compound, space group, system, experimental value, method, result
LiRhCu, P3m1, -, -, DFT (PBE), theoretical density 7.31 g cm⁻³; decomposition energy (negative if stable) 54 meV/atom; cohesive energy (E_coh) 3.69 eV atom⁻¹; DOS at the Fermi level 0.76 per eV per atom
KNaLi2(CO3)2, P-3, -, -, r²SCAN+rVV10, theoretical density 2.23 g cm⁻³; decomposition energy (negative if stable) 36 meV/atom; cohesive energy (E_coh) 5.12 eV atom⁻¹
TbSc4S5, R-3m, -, -, r2SCAN meta-GGA, theoretical density 4.51 g cm⁻³; decomposition energy (negative if stable) 21 meV/atom; DOS at the Fermi level 0.52 per eV per atom
KLiS, P4/nmm, -, -, r2SCAN meta-GGA, theoretical density 2.01 g cm⁻³; decomposition energy (negative if stable) -41 meV/atom; cohesive energy (E_coh) 3.22 eV atom⁻¹
sodium germanate, Cmc2_1, -, density = 3.31 g/cm³ (295 K), r2SCAN meta-GGA, theoretical density 3.35 g cm⁻³; decomposition energy (negative if stable) -60 meV/atom; cohesive energy (E_coh) 4.37 eV atom⁻¹
MgTi2B2O2, R-3m, -, -, r²SCAN+rVV10, theoretical density 4.55 g cm⁻³; decomposition energy (negative if stable) 48 meV/atom; cohesive energy (E_coh) 6.40 eV atom⁻¹; DOS at the Fermi level 0.23 per eV per atom
NdBiO4, C2/c, -, -, r2SCAN meta-GGA, theoretical density 8.10 g cm⁻³; decomposition energy (negative if stable) 10 meV/atom
LaBi3, Pm-3m, -, -, r²SCAN+rVV10, theoretical density 10.32 g cm⁻³; decomposition energy (negative if stable) 20 meV/atom; cohesive energy (E_coh) 3.60 eV atom⁻¹; DOS at the Fermi level 0.54 per eV per atom
Ba2CuIrN2, Pmmm, -, -, r2SCAN meta-GGA, theoretical density 7.68 g cm⁻³; cohesive energy (E_coh) 4.64 eV atom⁻¹; DOS at the Fermi level 0.30 per eV per atom
Ir2ZnAl, Fm-3m, -, -, r2SCAN meta-GGA, theoretical density 14.73 g cm⁻³; decomposition energy (negative if stable) 7 meV/atom; cohesive energy (E_coh) 5.50 eV atom⁻¹; DOS at the Fermi level 0.22 per eV per atom
Ba2LaGaO5, Ama2, -, -, r2SCAN meta-GGA, theoretical density 6.39 g cm⁻³; decomposition energy (negative if stable) -18 meV/atom; cohesive energy (E_coh) 5.75 eV atom⁻¹
PtAuTe3, R3m, non-spin-polarized, -, optB86b-vdW, theoretical density 9.69 g cm⁻³; DOS at the Fermi level 0.371 per eV per atom